{"compound": "Ge3Si3N8", "space_group": "C2", "system": "-2% biaxial strain in the (100) plane", "method": "GGA-PBEsol", "a-axis lattice constant [Å]": 9.381, "b [Å]": 6.505, "lattice parameter c [Å]": 6.445, "crystal density [g/cm^3]": 4.796, "mean nearest-neighbour (NN) spacing [Å]": 1.754, "shortest bond length from Si to its first coordination sphere [Å]": 1.723}